Computed values

B-tantalum(V) oxide, silver interstitial (Ag_{i}) | DD-RSH-CAM (remark: this charge state isn't settled) | shortest Ag–O bond length, q = +5: 1.90 Å | shortest Ag–O bond length, q = +4: 1.94 Å | shortest Ag–O bond length, q = +3: 2.07 Å | shortest Ag–O bond length, q = +2: 2.05 Å | shortest Ag–O bond length, q = +1: 2.10 Å | shortest Ag–O bond length, q = 0: 2.10 Å
alpha-gallia, gallium-site silver (AgGa) | DFT (r2SCAN) | shortest Ag–O bond length, q = +2: 2.01 Å | Ag displacement from the ideal lattice site, charge state +2: 0.16 Å | shortest Ag–O bond length, q = +1: 2.02 Å | Ag displacement from the ideal lattice site, charge state +1: 0.09 Å | shortest Ag–O bond length, q = 0: 2.09 Å | Ag displacement from the ideal lattice site, charge state 0: 0.02 Å
m-zirconium oxide, silver interstitial (Ag_{i}) | DFT (r2SCAN) | shortest Ag–O bond length, q = -1: 2.14 Å
low quartz (silicon dioxide), silicon-site silver (AgSi) | DFT (r2SCAN) | shortest Ag–O bond length, q = -2: 2.01 Å | Ag displacement from the ideal lattice site, charge state -2: 0.73 Å | shortest Ag–O bond length, q = -3: 2.09 Å | Ag displacement from the ideal lattice site, charge state -3: 0.89 Å